Calculated properties

According to PBEsol, brownmillerite Sr2In2O5 (Ima2) (+0.8% uniaxial strain along [100]) (remark: doubtful) has a mean electronic relative permittivity of 4.319 and a long-wavelength refractive index (mean over directions) of 2.078.